Calculated properties

formula; symmetry; case; method; remark; result
AlRu; No. 221; free-standing 1.12 nm thick (111) film, 13 atomic layers, Al-terminated on both sides, ordered Cl adlayer of 6.5 atoms/nm² on the top surface; r²SCAN; -; "z(Cl) − z(highest film atom) 1.66 angstrom; shortest Cl–Al adsorbate–substrate distance 2.24 angstrom; shortest Cl–Ru adsorbate–substrate distance 2.53 angstrom"
Al₂Cu; No. 140; free-standing 0.57 nm thick (110) film, atomic layers: 5, termination: Al on both faces, as-cut spacing to next Al layer: 1.35 Å, adsorbate: ordered Cl on top face, coverage: 4.9 atoms/nm²; r²SCAN; -; "z(Cl) − z(highest film atom) 1.81 angstrom; shortest Cl–Al adsorbate–substrate distance 2.34 angstrom"
MoSi2; I4/mmm; free-standing 0.59 nm thick (101) film, 6 atomic layers, both faces Si-terminated and cut 0.99 Å above the next Mo layer, with 7.4 Cl atoms/nm² adsorbed in an ordered layer on the top face; r²SCAN; -; "z(Cl) − z(highest film atom) 1.62 angstrom; shortest Cl–Si adsorbate–substrate distance 2.14 angstrom; shortest Cl–Mo adsorbate–substrate distance 2.61 angstrom"
ScAl₃; No. 221; free-standing 0.71 nm thick (111) film, 3 atomic layers thick, top surface covered by an ordered chlorine overlayer at 3.5 atoms nm⁻²; r²SCAN; -; "z(Cl) − z(highest film atom) 1.91 angstrom; shortest Cl–Al adsorbate–substrate distance 2.35 angstrom; shortest Cl–Sc adsorbate–substrate distance 2.55 angstrom"
Al; No. 225; free-standing 0.69 nm thick (111) film, 3 atomic layers thick, top surface covered by an ordered chlorine overlayer at 7.3 atoms nm⁻²; r²SCAN; partly reconstructed from the ideal cut; "z(Cl) − z(highest film atom) 1.81 angstrom; shortest Cl–Al adsorbate–substrate distance 2.30 angstrom; shortest distance from adsorbed Cl to Cl 2.82 Å"
NiSi₂; No. 225; free-standing 1.24 nm thick (111) film, 12 atomic layers thick, terminated on each side by Si 0.78 Å above the next Ni plane before relaxation, ordered top-side Cl adsorption at 8×10¹⁴ atoms/cm²; r²SCAN; -; "z(Cl) − z(highest film atom) 2.05 angstrom; shortest Cl–Si adsorbate–substrate distance 2.05 angstrom"
Mo; Im-3m; free-standing 0.73 nm thick (111) film, 8 atomic layers, with 5.8 Cl atoms/nm² adsorbed in an ordered layer on the top face; r²SCAN; -; "z(Cl) − z(highest film atom) 1.61 angstrom; shortest Cl–Mo adsorbate–substrate distance 2.46 angstrom"
Rh; No. 225; free-standing 0.76 nm thick (100) film, 4 atomic layers thick, top surface covered by an ordered chlorine overlayer at 6.9 atoms nm⁻²; r²SCAN; -; "z(Cl) − z(highest film atom) 1.89 angstrom; shortest Cl–Rh adsorbate–substrate distance 2.34 angstrom"